Calculated properties

V16BeAg8Ca3O48 [P1, triclinic] was studied in DFT-PBEsol, where its compression modulus equals 57 GPa. Within DFT (r2SCAN), W$_{2}$HgS$_{4}$ [P$\bar{3}$m1] is found to have a compression modulus of 41 GPa.